Calculations on Ge2Bi2Te5 [R3m] (+2.25% biaxial strain in the (0001) plane) with rSCAN yield a calculated energy gap of 0.3 eV.

Calculations on W2GeSi3 [Cm] with MACE-MPA-0 (machine-learned potential) yield a formation energy per atom of -0.2 eV atom⁻¹.

Calculations on Bi2TiAlO6 [Amm2] (ε_[010] = +1%, uniaxial) with SevenNet-0 (machine-learned potential) yield a strain energy of 0.594 meV/atom and a uniaxial stress σ (positive in tension) of 1.539 GPa.

Calculations on NaLiNb2O6 [R3] ((0001)-plane biaxial strain: +1%) with DFT-PBEsol yield an εzz (z normal to the (0001) plane) of -0.577 %.